At the GW (G₀W₀@r2SCAN) level, tetragonal Na2H4ScO4Cl (P4/nmm, No. 129) (lattice parameters set to Na2H4AlO4Cl values) shows a calculated minimum vertical band gap of 7.379 eV.